transition-state theory on optB88-vdW//r2SCAN+rVV10 (no better than guessing on published processes) gives the initial uptake of tricarbonyl(trimethylenemethane)ruthenium after the inhibitor benzenethiol (100 Pa; a layer with a one-molecule gap in each cell wherever it stays) on bare Ru(0001) vs. a-SiO2 (4.1 OH/nm²) (10 Pa precursor partial pressure) (remark: r2SCAN+rVV10 missed its lab check on sticking probabilities; first steps on ideal surfaces, not a film's selectivity; one patch of a glass that a learned potential made; the reference surface relaxed to a lower form; the slab has a lower form; this approach missed its lab check on selectivity; uptake on Ru(0001) may be too high) a log10 of the ratio of the uptake rate on Ru(0001) to that on SiO2 at 150 °C of 4.6.
hybrid DFT (HSE06) gives a Sb-on-Hf substitution in hafnium zirconate (#7) (polar orthorhombic phase, Hf and Zr in alternate (001) planes, charge -2, spin 1/2, about C1 symmetry, nucleus: Sb with 5 O at 2.04 to 2.45 Å, part of the defect, 3.32 Å from the atom with the most spin) (remark: this charge is never the stable one; a lower, rearranged state exists) an e²qQ/h for ¹²¹Sb of 231 MHz, an EFG asymmetry (Vxx − Vyy)/Vzz of 0.61, a ∫(ρ↑ − ρ↓) dV over the atom's Voronoi cell of 0.056 electrons, a s contribution to the site's PAW-sphere spin magnetisation of 0.008 electrons, an integrated p spin density inside the atomic PAW sphere of 0.023 electrons and a d-projected spin magnetization within the atom's PAW sphere of 0.005 electrons.
RPBE//rev-vdW-DF2 predicts that SiH2 adsorbed at the (011) face of PtSi with Si termination (axis convention b < a < c) (remark: the same calculation in rev-vdW-DF2 missed its lab check) has a ΔE_form (ref. SiH4(g) and H2(g)) of -0.11 eV.
a mean-field microkinetic model on r2SCAN+rVV10//rev-vdW-DF2 (worse than guessing on published processes) predicts that thermal ALD of RuAl on Al-terminated RuAl(100) from Ru(Me-amd)2(CO)2, then Al(C2H5)3 (doses: 10 Pa for 2 s then 100 Pa for 10 s, with 5 s purges, Me-amd: N,N'-dimethylacetamidinate) (remark: this model missed its lab check; depends on steps whose barriers are unknown; growth from the precursor alone may be false; the precursor already loosens a ligand as it lands; the model has no sink for the precursor's carbon, so any that stays limits growth; the cycles deposit an excess of the co-reactant's metal, with solid Al2O3 favoured; the co-reactant alone keeps depositing its own metal) has a net Al deposition per ALD cycle at 300 °C of 25 atoms/nm² and a net Ru deposition per ALD cycle at 300 °C of 0.00 atoms/nm².
DFT (PBEsol) gives a Be-on-Si substitution in zinc-blende GeSi (ordered cell, defect charge -2) a d_Be–Ge (4 nearest Ge) of 2.23 angstrom and a stretching force constant between beryllium and each of its 4 nearest germanium atoms of 5.6 eV/Å².
HISS gives molecular O2 at an interstitial site in a-Ga-Zn-O (Ga:Zn atomic ratio 1:2) (site bordering a void, geometry at charge 0: spin-triplet O2, both O atoms without metal bonds) (remark: a learned potential made the glass; not checked against measurements, and a related check on crystals missed; one site in one model; includes a lasting rearrangement of the glass) an effective electron correlation energy (U) of -0.29 eV.
transition-state theory on HSE06-D3(BJ)//r2SCAN+rVV10 gives the reaction PhSH → SPh* + H* (by S-H scission; PhSH = benzenethiol) on amorphous Al2O3 surface bearing 7.2 OH groups per nm² (A = 1.11 nm², P = 10 Pa) (remark: r2SCAN+rVV10 missed its lab check on sticking probabilities; one patch of a glass that a learned potential made; the product can fall back, so it assumes a further step that takes 1 s; the slab has a lower form; with estimated vibrations) a log10 of the site-normalised net rate (s⁻¹) at 150 °C, parallel reactions not considered of -3.8, a log10 of the site-normalised net rate (s⁻¹) at 250 °C, parallel reactions not considered of -5.8, a log10 of the site-normalised net rate (s⁻¹) at 350 °C, parallel reactions not considered of -7.3 and a log10 of the site-normalised net rate (s⁻¹) at 450 °C, parallel reactions not considered of -8.4.
LAK on r2SCAN geometries predicts that a Zn atom (bonded to 5 O; to 4 O without the defect; 3.46 Å from the defect) at an O vacancy holding two H (charge +2; as one H on metal and a hydroxyl; the missing O was bonded to 1 In, 1 Ga and 2 Zn; nearest metals Ga at 1.8 Å, Zn at 2.1 Å, In at 2.3 Å, Zn at 2.5 Å and Zn at 3.3 Å) in InGaZnO4 (amorphous, quench rate = 270 K/ps) (remark: such values missed their lab check; a learned potential made the glass) has a ⁶⁷Zn quadrupole coupling constant (C_Q) of -28.0 MHz.
r2SCAN+rVV10 gives a bilayer of α-In2Se3 (fourfold side down) on α-In2Se3 (fourfold side up) sliding from AcBbA BcCaB to AcBbA CaAbC stacking (at +4% biaxial strain, sites lettered from the bottom, anions in capitals) (remark: not checked against measurements) a 2D elastic stiffness constant C11 of the monolayer of 56.5 N/m and a 2D elastic stiffness constant C12 of the monolayer of 22.7 N/m.
RPBE//r2SCAN+rVV10 gives the reaction GeH3* → GeH2* + H* (decomposition of an adsorbed fragment; the group's H moves to a surface Ge atom that is bonded to its site, and its Ge atom bonds to a surface Ge atom that is bonded to its site) at neighbouring atoms of two dimers in one row (Ge-GeH3 and Ge-H) on otherwise clean Ge(001)-(2×1) surface (2.56 nm² supercell) (remark: not checked against measurements; a state with two lone dangling bonds may have a lower, spin-polarized form) a ΔE_rxn of 0.36 eV.
DFT (PBEsol) predicts that Sb substituted for Si at the (211) twin boundary of C11b-type MoSi2 (areal solute density 1/0.85 nm⁻²) (remark: not checked against measurements) has a change in ideal work of separation per segregant atom, Rice-Wang thermodynamic model, segregant at its most favourable site on either fracture surface (negative if embrittling) of -1.80 eV.
HSE06//r2SCAN+rVV10 predicts that w-ZnO(10-10) (wurtzite) following HF adsorption on the clean surface to θ = 4.5 nm⁻² (1.34 nm² supercell) (remark: a rebuilt layer, which a real surface needn't reach) has a ΔE_vac vs. the unmodified surface (referenced to the potential deep in the slab) of 0.92 eV.
transition-state theory on r2SCAN+rVV10 predicts that the reaction Hf-O-H* + Ti(OMe)4 → Hf-O-Ti(OMe)3* + MeOH (next cycle's ligand exchange; following O-H* + HfCl4 → O-HfCl3* + HCl and then O-HfCl3* + H2O → O-HfCl2(OH)* + HCl and then O-HfCl2(OH)* + H2O → O-HfCl(OH)2* + HCl and then O-HfCl(OH)2* + H2O → O-Hf(OH)3* + HCl; the grafted Hf is bonded to one O and one OH of the surface) on α-cristobalite SiO2(101) surface with a single-silanol density of 4.9 nm⁻² (1.63 nm² supercell) (remark: this method missed its lab check on barriers; the products lie above the transition state) has a log10 k_ads→TS (k in s⁻¹) at 100 °C of 2.1, a log10 k_ads→TS (k in s⁻¹) at 200 °C of 4.3, a log10 k_ads→TS (k in s⁻¹) at 300 °C of 5.7 and a log10 k_ads→TS (k in s⁻¹) at 400 °C of 6.7.
ωB97M-V//ωB97X-D3(BJ) predicts that gaseous TiMeCl (name: chloro(methyl)titanium) (remark: a ground state's spin is unsure) has an energy change of the anion on relaxation from the neutral geometry of -0.10 eV.
r2SCAN-D4//ωB97X-D3(BJ) gives the gas-phase dissociative electron attachment e⁻ + Cu(acac)(NCMe) → Cu(acac)⁻ + MeCN (NCMe: acetonitrile, acac: acetylacetonato) (remark: not checked against measurements) a thermochemical threshold at 0 K of 0.96 eV.
transition-state theory on rev-vdW-DF2//r2SCAN+rVV10 (no better than guessing on published processes) gives the initial uptake of tricarbonyl(1,3-cyclohexadiene)ruthenium with no inhibitor on bare Mo(110) vs. a-SiO2 (4.1 OH/nm²) (10 Pa precursor partial pressure) (remark: this method missed its lab check on sticking probabilities; first steps on ideal surfaces, not a film's selectivity; one patch of a glass that a learned potential made; the limits are for a further step that takes 1 s or no time; the slab has a lower form; this approach missed its lab check on selectivity; uptake on Mo(110) may be too high; uptake on SiO2 may be too low) a lower estimate of log10 of the relative uptake rate, Mo(110) vs. SiO2, at T = 150 °C of 5.1, a lower estimate of log10 of the relative uptake rate, Mo(110) vs. SiO2, at T = 250 °C of 5.2, a lower estimate of log10 of the relative uptake rate, Mo(110) vs. SiO2, at T = 350 °C of 5.3, an upper limit of log10 of the uptake rate on Mo(110) over that on SiO2 at 150 °C of 14.5, an upper limit of log10 of the uptake rate on Mo(110) over that on SiO2 at 250 °C of 14.6 and an upper limit of log10 of the uptake rate on Mo(110) over that on SiO2 at 350 °C of 12.9.